Calculated properties

Task: estimate the r2SCAN result for YAlN2 [P3m1] (-3% biaxial strain in the (0001) plane).
Answer: hole mass (harmonic mean over directions) 1.102 m_e